Simulation summary

AlN, complex of a Ti atom occupying an Al lattice site and an Y atom occupying an Al lattice site (Ti_Al–Y_Al), charge 0, spin 1/2, about Cs symmetry, nucleus: Al with 4 N at 1.84 to 1.91 Å, 3.22 Å from the atom with the most spin, mean of 2 alike; r2SCAN on HSE06 geometries; quadrupole coupling eQVzz/h of ²⁷Al 3.49 MHz; net spin on the atom (in its Voronoi cell) 0.005 electrons
α-Al2O3 (space group R-3c), Ge on Al's site next to Zr on Al's site, charge -1, spin 1/2, about C3 symmetry, nucleus: Al with 6 O at 1.85 to 1.98 Å, 4.75 Å from the atom with the most spin, mean of 3 alike; DD-PBE0 on HSE06 geometries; quadrupole coupling eQVzz/h of ²⁷Al 2.34 MHz; net spin on the atom (in its Voronoi cell) 0.001 electrons